crystal	symmetry	case	theory	result	experimental value
rubidium hydrosulfide	Cmcm	-	M06-SX	calculated band gap 4.2 eV	-
In5Al2P4As3	R3m	+2.4% biaxial strain in the (0001) plane, other dimensions held	HSE06 hybrid DFT	avg. NN distance rNN 2.538 Å; minimum first-shell distance around As 2.467 Å; longest As bond length in the first coordination shell 2.670 Å	-
ScTaB4	Immm	-	DFT (PBEsol)	room-temperature resistivity 7 μΩ cm	-
cubic perovskite potassium tantalate	-	started as Pm-3m	PET-OMAD-S (machine-learned potential)	aggregate compressional wave velocity VP 7.081 km/s; polycrystalline shear wave velocity 4.129 km/s; θD^el 585.0 K	Debye temperature 594 K (cubic perovskite, from elastic constants)
sodium hafnium tungsten oxide Na2HfWO6	R-3	-	MACE-MPA-0 (machine-learned potential)	bulk modulus B 124 GPa	-
Sr2AlNbO6	P4/mmm	-	HSE12	calculated direct gap Eg,dir 2.955 eV	-
CaCu2Se2	P-3m1	-	GAM	C13 27.08 GPa; C33 87.31 GPa; C44 19.29 GPa; ν (Hill average) 0.275; aggregate compressional wave velocity VP 3.922 km/s; polycrystalline shear wave velocity 2.184 km/s	-
intermetallic Ta2Cu2In	I4/mmm	-	vdW-DF-cx	density of states within about 0.2 eV of the Fermi energy 0.942 states/eV per atom	-